r²SCAN+rVV10 gives a one-layer CuLaP$_2$Se$_6$ sheet adopting the CuInP$_2$S$_6$ structure (in a form with the mobile ion in the middle plane, moved towards the other metal, on the polar form's lattice) (remark: not checked against measurements) an energy relative to the polar form of 112.20 meV per 10-atom cell. r²SCAN gives a one-layer CuSbP$_2$S$_6$ sheet adopting the CuInP$_2$S$_6$ structure (in a form with the mobile ion in the middle plane, moved towards the phosphorus, on the polar form's lattice) (remark: not checked against measurements) an energy relative to the polar form of 276.21 meV per 10-atom cell.